trigonal Hf2TiN3(01-11) surface (space group P-3m1, no. 164) by r2SCAN -> surface energy σ 1.93 J/m²
rhombohedral GaAlSbAs(10-11) surface (space group R3m, no. 160) by r2SCAN+rVV10 -> surface energy σ 0.87 J/m²
hexagonal SrNi2Ir3(21-32) surface (space group P6/mmm, no. 191), nonmagnetic calculation by r2SCAN -> surface energy σ 1.99 J/m²
TiTa2B2 (space group P4/mbm), (111) surface by r2SCAN -> surface energy σ 3.29 J/m²
monoclinic Na2Zn2S3(10-2) surface (space group P2_1/c, no. 14) by r2SCAN -> surface energy σ 0.32 J/m²
orthorhombic Mn3Sn2(102) surface (space group Pnma, no. 62) by r2SCAN -> surface energy σ 1.00 J/m²
monoclinic GdY3Fe4O12(12-1) surface (space group Pm, no. 6) by r2SCAN -> surface energy σ 1.30 J/m²
orthorhombic Rb2HgSe2(021) surface (space group Ibam, no. 72) by r2SCAN+rVV10 -> surface energy σ 0.28 J/m²
hexagonal CdSe (cadmium(II) selenide) (space group P6_3mc, no. 186), (10-10) surface plane by r2SCAN+rVV10 -> surface energy σ 0.67 J/m²
orthorhombic TbSnGe(131) surface (space group Cmcm, no. 63) by r2SCAN -> surface energy σ 0.99 J/m²
monoclinic Ag3CdIn(10-2) surface (space group P2_1/m, no. 11) by r2SCAN -> surface energy σ 0.75 J/m²
monoclinic Ag2PbSe3(11-1) surface (space group Cc, no. 9) by r2SCAN+rVV10 (remark: perhaps lowered by a distortion) -> surface energy σ 0.38 J/m²
ZnMnSnO4 (space group P4122), (101) surface by r2SCAN+U -> surface energy σ 1.03 J/m²
rhombohedral BaHf(BO3)2(0001) surface (space group R-3, no. 148) by r2SCAN -> surface energy σ 0.66 J/m²
orthorhombic NaIrO3(011) surface (space group Cmcm, no. 63) by r2SCAN -> surface energy σ 0.90 J/m²
rhombohedral Hf6Al7(0001) surface (space group R-3m, no. 166) by r2SCAN -> surface energy σ 1.73 J/m²
monoclinic PtIn31Te16Se32(11-1) surface (space group Cm, no. 8) by r2SCAN+rVV10 -> surface energy σ 0.47 J/m²
hexagonal Hf2ZnAl3(10-13) surface (space group P6_3/mmc, no. 194) by r2SCAN -> surface energy σ 1.93 J/m²
hexagonal Zr2IrAl3(20-21) surface (space group P6_3/mmc, no. 194) by r2SCAN -> surface energy σ 1.84 J/m²
monoclinic Nb3Mo7(31-1) surface (space group C2/m, no. 12) by r2SCAN+rVV10 -> surface energy σ 3.52 J/m²
PbAs2O6 (space group P-31m), (10-12) surface by r2SCAN -> surface energy σ 0.58 J/m²
monoclinic SrCaMgSi2O7(10-2) surface (space group P2_1, no. 4) by r2SCAN (remark: perhaps lowered by a distortion) -> surface energy σ 1.15 J/m²
tetragonal Ti2ZnIn(111) surface (space group P4/mmm, no. 123) by r2SCAN -> surface energy σ 1.50 J/m²
tetragonal LaPt2Ge2(113) surface by r2SCAN+rVV10 -> surface energy σ 1.41 J/m²